First-principles data

r2SCAN predicts that MnCo₂Zn (No. 44) has a calculated E_g of 0.00 eV.
HSE06 predicts that MgMn₄S₈ (No. 166) has a calculated E_g of 0.29 eV.
HSE06 gives CsNaPuO3 (P21/m) a calculated E_g of 2.73 eV.
HSE06 gives PuSbTe (No. 129) a calculated E_g of 0.00 eV.